HgCu₂Sr₂O₂Se₂ [#139]
functional: DFT-HSE06
atomic volume: 19 Å^3/atom

TiNi₂P₂ (titanium nickel phosphide) [#164]
functional: DFT-PBEsol
atomic volume: 13 Å^3/atom

Ba₂GaTe₄ (barium gallium telluride) [#11]
functional: DFT-r2SCAN
ρ_calc: 5.419 g/cm3
mean nearest-neighbour (NN) spacing: 2.882 Å
unit cell dimension a: 8.175 Å
cell parameter along the b axis: 6.792 Å
c-axis lattice parameter: 9.891 Å
conventional unit-cell parameter β: 107.5 deg

Ti₂TaAl₃ intermetallic [#65]
functional: DFT-HSE06
density of states within about 0.2 eV of the Fermi energy: 0.480 states/eV per atom
Voigt–Reuss–Hill shear modulus: 87.64 GPa
Hill Young's modulus E_H: 216.5 GPa
ν_H: 0.235
longitudinal sound speed in the polycrystalline material: 6.424 km s⁻¹
v_t (polycrystal): 3.780 km s⁻¹